Calculated properties

SrAlIO6 in P-31c, (10-12) surface
functional: r²SCAN
remark: may be polar
surface formation energy: 1.2 J/m2

KC6O3NH4 in P2_1/c, no. 14
functional: G₀W₀@r2SCAN
calculated lowest direct energy gap at the G0W0 level including spin–orbit interaction: 4.20 eV
calculated energy of the minimum direct gap above Eg in G₀W₀ with SO coupling: 0.19 eV